Calculated properties

Compound  Case  Functional  Remark  Result
the gas-phase reaction SiCl(CH3)3 + Si(NH2)4 → Si(CH3)3(NH2) + SiCl(NH2)3  second reactant: a molecular model of an amino group; surface modeled: silicon nitride  ωB97M-V//ωB97X-D3(BJ)  not checked against measurements  enthalpy of the singlet transition state for step 2 of 2 relative to the separated reactants at 298 K 68.4 kJ/mol
addition channel of the gas-phase MoO2F2 + HCHO reaction leading to Mo(HCOO)(OH)F2  -  PBE0-D3(BJ)//ωB97X-D3(BJ)  not checked against measurements  TS enthalpy at 298 K vs. separated reactants (triplet path, step 1 of 2) 250.5 kJ/mol
gas-phase reaction WCl5 + Si(OCH3)(OSiH3)3 → W(OSi(OSiH3)3)Cl4 + CH3Cl  second reactant: a molecular model of a methoxy group; surface modeled: silica  PW6B95-D3(BJ)//ωB97X-D3(BJ)  not checked against measurements; strong spin-orbit coupling is left out  transition-state enthalpy at 298 K (relative to the separated reactants, doublet path, step 2 of 2) 40.0 kJ/mol
the gas-phase ligand exchange Rh(CH2CHCH2)3 + SiH3N(CH3)2 → Rh(CH2CHCH2)2(N(CH3)2) + SiH3CH2CHCH2  -  r2SCAN-D4//ωB97X-D3(BJ)  not checked against measurements  enthalpy of the singlet transition state for step 2 of 2 relative to the separated reactants at 298 K 116.4 kJ/mol
gas-phase ligand-exchange reaction RhCl3 + BH3 → RhHCl2 + BH2Cl  -  r2SCAN-D4//ωB97X-D3(BJ)  not checked against measurements; a ground state's spin is unsure; part of the path wasn't followed, so the barrier may be higher  enthalpy of the singlet transition state for step 1 of 2 relative to the separated reactants at 298 K -151.5 kJ/mol
gas-phase silylation Ir(acac)(CO)2 + SiHCl3 → Ir(SiCl3)(CO)2 + Hacac  Hacac: acetylacetone (enol), acac: acetylacetonate  PBE0-D3(BJ)//ωB97X-D3(BJ)  not checked against measurements  enthalpy of the singlet transition state for step 1 of 2 relative to the separated reactants at 298 K 49.3 kJ/mol
gas-phase ligand exchange Ru(C2H5)Cp(CO)2 + Al(CH3)3 → Ru(CH3)Cp(CO)2 + Al(C2H5)(CH3)2  -  PBE0-D3(BJ)//ωB97X-D3(BJ)  not checked against measurements; a lower saddle may exist  enthalpy of the singlet transition state for step 2 of 2 relative to the separated reactants at 298 K 123.0 kJ/mol
gas-phase ligand-exchange reaction NbI5 + AlH(CH3)2 → NbHI4 + Al(CH3)2I  -  ωB97M-V//ωB97X-D3(BJ)  not checked against measurements  enthalpy of the singlet transition state for step 2 of 2 relative to the separated reactants at 298 K -126.4 kJ/mol
gas-phase ligand-exchange reaction BCl3 + AlI3 → BCl2I + AlClI2  -  PBE0-D3(BJ)//ωB97X-D3(BJ)  not checked against measurements  enthalpy of the singlet transition state for step 2 of 2 relative to the separated reactants at 298 K -11.4 kJ/mol
the gas-phase protolysis MoO2I2 + N2H4 → MoO2(NH2NH)I + HI  -  r2SCAN-D4//ωB97X-D3(BJ)  the same calculation in ωB97M-V missed its lab check on activation energies  enthalpy of the singlet transition state for step 1 of 2 relative to the separated reactants at 298 K -12.9 kJ/mol
gas-phase ligand exchange MoH2Cp2 + AlH3 → MoH3Cp + AlH2Cp  -  ωB97M-V//ωB97X-D3(BJ)  not checked against measurements  enthalpy of the singlet transition state for step 1 of 2 relative to the separated reactants at 298 K 85.6 kJ/mol
gas-phase silylation Rh(acac)(cod) + Si2H6 → Rh(SiH3)(cod) + SiH3OC(CH3)(CHC(CH3)(O))  acac: acetylacetonate, cod: 1,5-cyclooctadiene  ωB97M-V//ωB97X-D3(BJ)  not checked against measurements; a far lower saddle may exist  enthalpy of the singlet transition state for step 2 of 2 relative to the separated reactants at 298 K 28.1 kJ/mol
gas-phase ligand-exchange reaction B(CH3)3 + Zn(C2H5)2 → B(CH2CH3)(CH3)2 + Zn(C2H5)(CH3)  -  PBE0-D3(BJ)//ωB97X-D3(BJ)  not checked against measurements  enthalpy of the singlet transition state for step 2 of 2 relative to the separated reactants at 298 K 3.3 kJ/mol
gas-phase ligand exchange Ru(Me-amd)2(CO)2 + Al(CH3)3 → Ru(Me-amd)(CH3)(CO)2 + Al(Me-amd)(CH3)2  Me-amd: N,N'-dimethylacetamidinate  PW6B95-D3(BJ)//ωB97X-D3(BJ)  not checked against measurements  enthalpy of the singlet transition state for step 2 of 2 relative to the separated reactants at 298 K -80.9 kJ/mol
the gas-phase oxidative addition Ru(cod)(CO)2 + H2 → RuH2(cod)(CO)2  cod: 1,5-cyclooctadiene  ωB97M-V//ωB97X-D3(BJ)  this method missed its lab check on activation energies  enthalpy of the singlet transition state for step 2 of 2 relative to the separated reactants at 298 K -67.7 kJ/mol
the gas-phase ligand exchange Rh(cod)Cp + AlH3 → RhH(cod) + AlH2Cp  cod: 1,5-cyclooctadiene  r2SCAN-D4//ωB97X-D3(BJ)  not checked against measurements; one step's saddle wasn't found in DFT  enthalpy of the singlet transition state for step 1 of 2 relative to the separated reactants at 298 K -3.4 kJ/mol
gas-phase oxidative addition Ru(chd)(CO)2 + HCl → RuH(chd)Cl(CO)2  chd: 1,3-cyclohexadiene  PBE0-D3(BJ)//ωB97X-D3(BJ)  the same calculation in ωB97M-V missed its lab check on activation energies; part of the path wasn't followed, so the barrier may be higher; a lower saddle may exist  enthalpy of the singlet transition state for step 1 of 2 relative to the separated reactants at 298 K -27.7 kJ/mol
gas-phase ligand-exchange reaction MoOCl4 + Al(CH3)3 → MoO(CH3)Cl3 + Al(CH3)2Cl  -  r2SCAN-D4//ωB97X-D3(BJ)  not checked against measurements  enthalpy of the singlet transition state for step 2 of 2 relative to the separated reactants at 298 K -36.1 kJ/mol
gas-phase silylation RhCp(CO)2 + SiH4 → Rh(SiH3)(CO)2 + CpH  -  r2SCAN-D4//ωB97X-D3(BJ)  not checked against measurements; a lower saddle may exist  enthalpy of the singlet transition state for step 2 of 2 relative to the separated reactants at 298 K 107.3 kJ/mol
gas-phase ligand exchange Pt(MeCp)(CH3)3 + Al(CH3)2Cl → Pt(MeCp)(CH3)2Cl + Al(CH3)3  -  PBE0-D3(BJ)//ωB97X-D3(BJ)  not checked against measurements  enthalpy of the singlet transition state for step 2 of 2 relative to the separated reactants at 298 K 71.2 kJ/mol
gas-phase silylation Ir(EtCp)(cod) + SiH4 → Ir(SiH3)(cod) + EtCpH  EtCpH: 1-ethylcyclopentadiene, cod: 1,5-cyclooctadiene  r2SCAN-D4//ωB97X-D3(BJ)  not checked against measurements  enthalpy of the singlet transition state for step 1 of 2 relative to the separated reactants at 298 K 90.7 kJ/mol
vapor-phase conversion of Pt(CH3)2 into Pt(CH3)2(NH2)2 via N2H4 oxidative addition  -  CCSD(T)//ωB97X-D3(BJ)  the same calculation in ωB97M-V missed its lab check on activation energies; spin-contaminated; its basis overbinds saddles with such heavy atoms, so the barrier is probably too low  enthalpy of the singlet transition state for step 2 of 2 relative to the separated reactants at 298 K 29.9 kJ/mol
gas-phase oxidative addition MoCp(CO)(NO) + CH4 → MoH(CH3)Cp(CO)(NO)  -  ωB97M-V//ωB97X-D3(BJ) (ωB97X-V for some structures)  this method missed its lab check on activation energies  enthalpy of the singlet transition state for step 2 of 2 relative to the separated reactants at 298 K -2.9 kJ/mol
the gas-phase ligand exchange TaI5 + AlH3 → TaHI4 + AlH2I  -  r2SCAN-D4//ωB97X-D3(BJ)  not checked against measurements  enthalpy of the singlet transition state for step 2 of 2 relative to the separated reactants at 298 K -98.0 kJ/mol